Crystal & Space group & System & Method & Remark & Result \\
\hline
wurtzite aluminum nitride & P6$_{3}$mc & Li substituting for Al neighboring O substituting for N ($\mathrm{Li_{Al}}$–$\mathrm{O_{N}}$), ground-state structure at each charge state q & HSE06 hybrid DFT & the spin is unsure; not checked against measurements & formation enthalpy change ΔH$_{f}$ of the defect (q = +1, E$_{F}$ = E$_{VBM}$) at -1.5% hydrostatic volumetric strain 51 meV; formation enthalpy change ΔH$_{f}$ of the defect (q = +1, E$_{F}$ = E$_{VBM}$) at +1.5% hydrostatic volumetric strain -59 meV; change in defect formation energy at -2% biaxial strain in the (001) plane for charge state +1, with the Fermi level at the VBM -57 meV; change in defect formation energy at +2% biaxial strain in the (001) plane for charge state +1, with the Fermi level at the VBM -27 meV; change in defect formation energy at -1% strain under uniaxial stress along [100] for charge state +1, most favorable orientation, Fermi level at the VBM -40 meV; change in defect formation energy at +1% strain under uniaxial stress along [100] for charge state +1, most favorable orientation, Fermi level at the VBM -13 meV \\
monoclinic HfO2 & P21/c & F on O's site, in its lowest form at each charge & HSE06 hybrid DFT & not checked against measurements & formation enthalpy change ΔH$_{f}$ of the defect (q = +1, E$_{F}$ = E$_{VBM}$) at -1.5% hydrostatic volumetric strain -3 meV; formation enthalpy change ΔH$_{f}$ of the defect (q = +1, E$_{F}$ = E$_{VBM}$) at +1.5% hydrostatic volumetric strain -14 meV; change in defect formation energy at -2% biaxial strain in the (001) plane for charge state +1, with the Fermi level at the VBM -70 meV; change in defect formation energy at +2% biaxial strain in the (001) plane for charge state +1, with the Fermi level at the VBM 1 meV; ΔE$_{f}$ (q = +1, E$_{F}$ = E$_{VBM}$) at -1% strain under uniaxial stress along [100] -28 meV; ΔE$_{f}$ (q = +1, E$_{F}$ = E$_{VBM}$) at +1% strain under uniaxial stress along [100] 24 meV \\
HfSiO4 & I41/amd & Sn on Hf's site, in its lowest form at each charge & HSE06 hybrid DFT & not checked against measurements & hydrostatic strain-induced shift in formation energy for charge state q = 0 at ΔV/V = -1.5% -32 meV; hydrostatic strain-induced shift in formation energy for charge state q = 0 at ΔV/V = +1.5% 28 meV; strain-induced shift in formation energy under -2% in-plane biaxial strain on (001), charge state q = 0 -135 meV; strain-induced shift in formation energy under +2% in-plane biaxial strain on (001), charge state q = 0 89 meV; ΔE$_{form}$ (-1% strain, uniaxial stress ∥ [100], q = 0, most stable orientation) -29 meV; ΔE$_{form}$ (+1% strain, uniaxial stress ∥ [100], q = 0, most stable orientation) 25 meV \\
bixbyite In2O3 & Ia-3 & Si on In's site, in its lowest form at each charge & HSE06 hybrid DFT & not checked against measurements & formation enthalpy change ΔH$_{f}$ of the defect (q = +1, E$_{F}$ = E$_{VBM}$) at -1.5% hydrostatic volumetric strain -259 meV; formation enthalpy change ΔH$_{f}$ of the defect (q = +1, E$_{F}$ = E$_{VBM}$) at +1.5% hydrostatic volumetric strain 245 meV; change in defect formation energy at -2% biaxial strain in the (001) plane, most favorable orientation, charge state +1, Fermi level at the VBM -314 meV; change in defect formation energy at +2% biaxial strain in the (001) plane, most favorable orientation, charge state +1, Fermi level at the VBM 362 meV; change in defect formation energy at -1% strain under uniaxial stress along [110] for charge state +1, most favorable orientation, Fermi level at the VBM -76 meV; change in defect formation energy at +1% strain under uniaxial stress along [110] for charge state +1, most favorable orientation, Fermi level at the VBM 36 meV \\
Si$_{2}$N$_{2}$O (disilicon dinitride oxide) & Cmc2$_{1}$ & nitrogen–silicon divacancy ($\mathrm{V_{N}}$–$\mathrm{V_{Si}}$), ground-state structure at each charge state q & HSE06 hybrid DFT & the supercell may bias an open shell's anisotropy; not checked against measurements & hydrostatic strain-induced shift in formation energy for charge state q = 0 at ΔV/V = -1.5% -229 meV; hydrostatic strain-induced shift in formation energy for charge state q = 0 at ΔV/V = +1.5% 222 meV; strain-induced shift in formation energy under -2% in-plane biaxial strain on (001), charge state q = 0 8 meV; strain-induced shift in formation energy under +2% in-plane biaxial strain on (001), charge state q = 0 -165 meV; change in defect formation energy at -1% strain under uniaxial stress along [100], charge state 0 65 meV; change in defect formation energy at +1% strain under uniaxial stress along [100], charge state 0 -88 meV \\
rutile tin dioxide & P4$_{2}$/mnm & Y substituting for Sn ($\mathrm{Y_{Sn}}$), ground-state structure at each charge state q & HSE06 hybrid DFT & the supercell may bias an open shell's anisotropy; not checked against measurements & hydrostatic strain-induced shift in formation energy for charge state q = 0 at ΔV/V = -1.5% 210 meV; hydrostatic strain-induced shift in formation energy for charge state q = 0 at ΔV/V = +1.5% -205 meV; strain-induced shift in formation energy under -2% in-plane biaxial strain on (001), charge state q = 0 305 meV; strain-induced shift in formation energy under +2% in-plane biaxial strain on (001), charge state q = 0 -276 meV; change in defect formation energy at -1% strain under uniaxial stress along [100], charge state 0 28 meV; change in defect formation energy at +1% strain under uniaxial stress along [100], charge state 0 -32 meV \\
theta-alumina & - & Mg substituting for Al neighboring a H interstitial ($\mathrm{Mg_{Al}}$–$\mathrm{H_{i}}$), ground-state structure at each charge state q & HSE06 hybrid DFT & the pair may not be bound; not checked against measurements & formation enthalpy change ΔH$_{f}$ of the defect (q = -2, E$_{F}$ = E$_{VBM}$) at -1.5% hydrostatic volumetric strain 220 meV; formation enthalpy change ΔH$_{f}$ of the defect (q = -2, E$_{F}$ = E$_{VBM}$) at +1.5% hydrostatic volumetric strain -216 meV; change in defect formation energy at -2% biaxial strain in the (001) plane for charge state -2, with the Fermi level at the VBM 402 meV; change in defect formation energy at +2% biaxial strain in the (001) plane for charge state -2, with the Fermi level at the VBM -403 meV; ΔE$_{f}$ (q = -2, E$_{F}$ = E$_{VBM}$) at -1% strain under uniaxial stress along [100] 75 meV; ΔE$_{f}$ (q = -2, E$_{F}$ = E$_{VBM}$) at +1% strain under uniaxial stress along [100] -70 meV \\
Nb & Im-3m & Si on Nb's site & DFT (PBEsol) & this method makes the host too soft in shear; this method missed its lab check & formation energy relative to the unstrained crystal at -1.5% hydrostatic volume strain -94 meV; formation energy relative to the unstrained crystal at +1.5% hydrostatic volume strain 90 meV; change in defect formation energy at -2% biaxial strain in the (110) plane -70 meV; change in defect formation energy at +2% biaxial strain in the (110) plane 64 meV; ΔE^f (σ ∥ [100], ε = -1%) -23 meV; ΔE^f (σ ∥ [100], ε = +1%) 14 meV \\
Au & Fm-3m & Zn on Au's site & DFT (PBEsol) & this method missed its lab check & formation energy relative to the unstrained crystal at -1.5% hydrostatic volume strain -48 meV; formation energy relative to the unstrained crystal at +1.5% hydrostatic volume strain 43 meV; change in defect formation energy at -2% biaxial strain in the (111) plane -67 meV; change in defect formation energy at +2% biaxial strain in the (111) plane 8 meV; ΔE^f (σ ∥ [100], ε = -1%) -6 meV; ΔE^f (σ ∥ [100], ε = +1%) 0 meV \\
c-silicon & - & Sn-vacancy complex ($\mathrm{Sn_{Si}}$–$\mathrm{V_{Si}}$), ground-state structure at each charge state q & HSE06 hybrid DFT & - & formation enthalpy change ΔH$_{f}$ of the defect (q = +1, E$_{F}$ = E$_{VBM}$) at -1.5% hydrostatic volumetric strain -100 meV; formation enthalpy change ΔH$_{f}$ of the defect (q = +1, E$_{F}$ = E$_{VBM}$) at +1.5% hydrostatic volumetric strain 85 meV; change in defect formation energy at -2% biaxial strain in the (001) plane, most favorable orientation, charge state +1, Fermi level at the VBM -184 meV; change in defect formation energy at +2% biaxial strain in the (001) plane, most favorable orientation, charge state +1, Fermi level at the VBM 231 meV; change in defect formation energy at -1% strain under uniaxial stress along [110] for charge state +1, most favorable orientation, Fermi level at the VBM -33 meV; change in defect formation energy at +1% strain under uniaxial stress along [110] for charge state +1, most favorable orientation, Fermi level at the VBM -12 meV \\
4H-silicon carbide & - & Ta substituting for Si ($\mathrm{Ta_{Si}}$), ground-state structure at each charge state q & HSE06 hybrid DFT & not checked against measurements & hydrostatic strain-induced shift in formation energy for charge state q = 0 at ΔV/V = -1.5% 185 meV; hydrostatic strain-induced shift in formation energy for charge state q = 0 at ΔV/V = +1.5% -180 meV; strain-induced shift in formation energy under -2% in-plane biaxial strain on (001), charge state q = 0 561 meV; strain-induced shift in formation energy under +2% in-plane biaxial strain on (001), charge state q = 0 -568 meV; ΔE$_{form}$ (-1% strain, uniaxial stress ∥ [100], q = 0, most stable orientation) 84 meV; ΔE$_{form}$ (+1% strain, uniaxial stress ∥ [100], q = 0, most stable orientation) -139 meV \\
HfZrO4 & Pc & W on Hf's site next to a vacancy of Zr, an ordered alloy, in its lowest form at each charge & HSE06 hybrid DFT & not checked against measurements & formation enthalpy change ΔH$_{f}$ of the defect (q = -2, E$_{F}$ = E$_{VBM}$) at -1.5% hydrostatic volumetric strain 102 meV; formation enthalpy change ΔH$_{f}$ of the defect (q = -2, E$_{F}$ = E$_{VBM}$) at +1.5% hydrostatic volumetric strain -157 meV; change in defect formation energy at -2% biaxial strain in the (001) plane for charge state -2, with the Fermi level at the VBM -44 meV; change in defect formation energy at +2% biaxial strain in the (001) plane for charge state -2, with the Fermi level at the VBM -339 meV; ΔE$_{f}$ (q = -2, E$_{F}$ = E$_{VBM}$) at -1% strain under uniaxial stress along [100] 20 meV; ΔE$_{f}$ (q = -2, E$_{F}$ = E$_{VBM}$) at +1% strain under uniaxial stress along [100] -66 meV \\
Ni & Fm-3m & Ir on Ni's site & RPBE & this method missed its lab check & formation energy relative to the unstrained crystal at -1.5% hydrostatic volume strain 78 meV; formation energy relative to the unstrained crystal at +1.5% hydrostatic volume strain -72 meV; change in defect formation energy at -2% biaxial strain in the (111) plane 168 meV; change in defect formation energy at +2% biaxial strain in the (111) plane -119 meV; ΔE^f (σ ∥ [100], ε = -1%) 16 meV; ΔE^f (σ ∥ [100], ε = +1%) -13 meV \\
Cu (copper) & Fm$\bar{3}$m & substitutional P ($\mathrm{P_{Cu}}$) & DFT (PBEsol) & this method missed its lab check & formation energy relative to the unstrained crystal at -1.5% hydrostatic volume strain 15 meV; formation energy relative to the unstrained crystal at +1.5% hydrostatic volume strain -15 meV; change in defect formation energy at -2% biaxial strain in the (111) plane 0 meV; change in defect formation energy at +2% biaxial strain in the (111) plane -46 meV; ΔE^f (σ ∥ [100], ε = -1%) -3 meV; ΔE^f (σ ∥ [100], ε = +1%) -6 meV \\
alpha-quartz silica & - & Nb substituting for Si ($\mathrm{Nb_{Si}}$), ground-state structure at each charge state q & HSE06 hybrid DFT & the supercell may bias an open shell's anisotropy; not checked against measurements & hydrostatic strain-induced shift in formation energy for charge state q = 0 at ΔV/V = -1.5% 53 meV; hydrostatic strain-induced shift in formation energy for charge state q = 0 at ΔV/V = +1.5% -50 meV; strain-induced shift in formation energy under -2% in-plane biaxial strain on (001), charge state q = 0 78 meV; strain-induced shift in formation energy under +2% in-plane biaxial strain on (001), charge state q = 0 -61 meV; ΔE$_{form}$ (-1% strain, uniaxial stress ∥ [100], q = 0, most stable orientation) -7 meV; ΔE$_{form}$ (+1% strain, uniaxial stress ∥ [100], q = 0, most stable orientation) -30 meV \\
β-silicon nitride & P6$_{3}$/m & H interstitial neighboring a H interstitial ($\mathrm{H_{i}}$–$\mathrm{H_{i}}$), ground-state structure at each charge state q & HSE06 hybrid DFT & the pair may not be bound; not checked against measurements & formation enthalpy change ΔH$_{f}$ of the defect (q = -2, E$_{F}$ = E$_{VBM}$) at -1.5% hydrostatic volumetric strain 191 meV; formation enthalpy change ΔH$_{f}$ of the defect (q = -2, E$_{F}$ = E$_{VBM}$) at +1.5% hydrostatic volumetric strain -193 meV; change in defect formation energy at -2% biaxial strain in the (001) plane for charge state -2, with the Fermi level at the VBM 536 meV; change in defect formation energy at +2% biaxial strain in the (001) plane for charge state -2, with the Fermi level at the VBM -613 meV; change in defect formation energy at -1% strain under uniaxial stress along [100] for charge state -2, most favorable orientation, Fermi level at the VBM 38 meV; change in defect formation energy at +1% strain under uniaxial stress along [100] for charge state -2, most favorable orientation, Fermi level at the VBM -112 meV \\
InGaZnO$_{4}$ (IGZO) & P2/m & N substituting for O neighboring a vacancy on the In sublattice ($\mathrm{N_{O}}$–$\mathrm{V_{In}}$), cation-ordered structure, lowest-energy configuration for each charge state & HSE06 hybrid DFT & the supercell may bias an open shell's anisotropy; not checked against measurements & formation enthalpy change ΔH$_{f}$ of the defect (q = +1, E$_{F}$ = E$_{VBM}$) at -1.5% hydrostatic volumetric strain 105 meV; change in defect formation energy at +2% biaxial strain in the (001) plane for charge state +1, with the Fermi level at the VBM 122 meV; ΔE$_{f}$ (q = +1, E$_{F}$ = E$_{VBM}$) at +1% strain under uniaxial stress along [100] -36 meV \\
β-Ga2O3 & C2/m & C on O's site next to N on O's site, in its lowest form at each charge & HSE06 hybrid DFT & not checked against measurements & formation enthalpy change ΔH$_{f}$ of the defect (q = +1, E$_{F}$ = E$_{VBM}$) at -1.5% hydrostatic volumetric strain 105 meV; formation enthalpy change ΔH$_{f}$ of the defect (q = +1, E$_{F}$ = E$_{VBM}$) at +1.5% hydrostatic volumetric strain -108 meV; change in defect formation energy at -2% biaxial strain in the (001) plane for charge state +1, with the Fermi level at the VBM 112 meV; change in defect formation energy at +2% biaxial strain in the (001) plane for charge state +1, with the Fermi level at the VBM -21 meV; ΔE$_{f}$ (q = +1, E$_{F}$ = E$_{VBM}$) at -1% strain under uniaxial stress along [100] -48 meV; ΔE$_{f}$ (q = +1, E$_{F}$ = E$_{VBM}$) at +1% strain under uniaxial stress along [100] 55 meV \\
MgO & Fm-3m & Nb on Mg's site, in its lowest form at each charge & HSE06 hybrid DFT & not checked against measurements & formation enthalpy change ΔH$_{f}$ of the defect (q = +3, E$_{F}$ = E$_{VBM}$) at -1.5% hydrostatic volumetric strain 183 meV; formation enthalpy change ΔH$_{f}$ of the defect (q = +3, E$_{F}$ = E$_{VBM}$) at +1.5% hydrostatic volumetric strain -178 meV; change in defect formation energy at -2% biaxial strain in the (001) plane, most favorable orientation, charge state +3, Fermi level at the VBM 476 meV; change in defect formation energy at +2% biaxial strain in the (001) plane, most favorable orientation, charge state +3, Fermi level at the VBM -256 meV; change in defect formation energy at -1% strain under uniaxial stress along [110] for charge state +3, most favorable orientation, Fermi level at the VBM 175 meV; change in defect formation energy at +1% strain under uniaxial stress along [110] for charge state +3, most favorable orientation, Fermi level at the VBM 57 meV \\
cubic zinc sulfide & - & Cu substituting for Zn ($\mathrm{Cu_{Zn}}$), ground-state structure at each charge state q & HSE06 hybrid DFT & not checked against measurements & hydrostatic strain-induced shift in formation energy for charge state q = 0 at ΔV/V = -1.5% -19 meV; hydrostatic strain-induced shift in formation energy for charge state q = 0 at ΔV/V = +1.5% 18 meV; formation energy relative to the unstrained crystal at -2% biaxial strain in the (001) plane, most stable orientation, defect charge 0 -69 meV; formation energy relative to the unstrained crystal at +2% biaxial strain in the (001) plane, most stable orientation, defect charge 0 -66 meV; ΔE$_{form}$ (-1% strain, uniaxial stress ∥ [110], q = 0, most stable orientation) -23 meV; ΔE$_{form}$ (+1% strain, uniaxial stress ∥ [110], q = 0, most stable orientation) -17 meV \\
CaF2-type cobalt disilicide & - & Re substituting for Co ($\mathrm{Re_{Co}}$) & DFT (PBEsol) & not checked against measurements & formation energy relative to the unstrained crystal at -1.5% hydrostatic volume strain 177 meV; formation energy relative to the unstrained crystal at +1.5% hydrostatic volume strain -170 meV; E$_{f}$(ε) − E$_{f}$(0) for biaxial strain ε = -2% in the (001) plane, most favorable orientation -37 meV; E$_{f}$(ε) − E$_{f}$(0) for biaxial strain ε = +2% in the (001) plane, most favorable orientation -374 meV; strain-induced shift in formation energy for the lowest-energy defect orientation, uniaxial stress along [100], -1% strain -35 meV; strain-induced shift in formation energy for the lowest-energy defect orientation, uniaxial stress along [100], +1% strain -82 meV \\
C & Fd-3m & O on C's site next to O on C's site, in its lowest form at each charge & HSE06 hybrid DFT & - & formation enthalpy change ΔH$_{f}$ of the defect (q = +1, E$_{F}$ = E$_{VBM}$) at -1.5% hydrostatic volumetric strain 185 meV; formation enthalpy change ΔH$_{f}$ of the defect (q = +1, E$_{F}$ = E$_{VBM}$) at +1.5% hydrostatic volumetric strain -185 meV; change in defect formation energy at -2% biaxial strain in the (001) plane, most favorable orientation, charge state +1, Fermi level at the VBM 269 meV; change in defect formation energy at +2% biaxial strain in the (001) plane, most favorable orientation, charge state +1, Fermi level at the VBM -348 meV; change in defect formation energy at -1% strain under uniaxial stress along [110] for charge state +1, most favorable orientation, Fermi level at the VBM -37 meV; change in defect formation energy at +1% strain under uniaxial stress along [110] for charge state +1, most favorable orientation, Fermi level at the VBM -109 meV \\
wurtzite gallium nitride & P6$_{3}$mc & O substituting for N ($\mathrm{O_{N}}$), ground-state structure at each charge state q & HSE06 hybrid DFT & not checked against measurements & formation enthalpy change ΔH$_{f}$ of the defect (q = +1, E$_{F}$ = E$_{VBM}$) at -1.5% hydrostatic volumetric strain 12 meV; formation enthalpy change ΔH$_{f}$ of the defect (q = +1, E$_{F}$ = E$_{VBM}$) at +1.5% hydrostatic volumetric strain -12 meV; change in defect formation energy at -2% biaxial strain in the (001) plane for charge state +1, with the Fermi level at the VBM 93 meV; change in defect formation energy at +2% biaxial strain in the (001) plane for charge state +1, with the Fermi level at the VBM 38 meV; ΔE$_{f}$ (q = +1, E$_{F}$ = E$_{VBM}$) at -1% strain under uniaxial stress along [100] 53 meV; ΔE$_{f}$ (q = +1, E$_{F}$ = E$_{VBM}$) at +1% strain under uniaxial stress along [100] 19 meV \\
m-zirconia & - & Ag substituting for Zr ($\mathrm{Ag_{Zr}}$), ground-state structure at each charge state q & HSE06 hybrid DFT & not checked against measurements & formation enthalpy change ΔH$_{f}$ of the defect (q = -1, E$_{F}$ = E$_{VBM}$) at -1.5% hydrostatic volumetric strain 51 meV; formation enthalpy change ΔH$_{f}$ of the defect (q = -1, E$_{F}$ = E$_{VBM}$) at +1.5% hydrostatic volumetric strain -65 meV; change in defect formation energy at -2% biaxial strain in the (001) plane for charge state -1, with the Fermi level at the VBM 356 meV; change in defect formation energy at +2% biaxial strain in the (001) plane for charge state -1, with the Fermi level at the VBM -259 meV; ΔE$_{f}$ (q = -1, E$_{F}$ = E$_{VBM}$) at -1% strain under uniaxial stress along [100] 14 meV; ΔE$_{f}$ (q = -1, E$_{F}$ = E$_{VBM}$) at +1% strain under uniaxial stress along [100] -26 meV \\